Simulation summary

NaLi2Au4 (I4/mmm) by r²SCAN -> magnetic moment 0.00 μB per atom
BiZnO2Cl (P21) by HSE06+D3 -> magnetic moment 0.00 μB per atom
lithium nickel nitride Li4NiN2 (Immm) by r²SCAN -> magnetic moment 0.00 μB per atom
cesium yttrium chromium sulfide Cs5Y3Cr2S10 (P-3m1) by r2SCAN+rVV10 (remark: the magnetic order is undecided) -> magnetic moment 0.00 μB per atom
Sb (C2/c) by PBE -> magnetic moment 0.00 μB per atom
FeIrGe (F-43m) by r²SCAN -> magnetic moment 1.00 μB per atom
Li4PrZnSb3 (R3m) by r2SCAN+rVV10 (remark: 4f moments left out) -> magnetic moment 0.00 μB per atom
potassium thallium magnesium fluoride KTlMg2F6 (Fm-3m) by HSE06 -> magnetic moment 0.00 μB per atom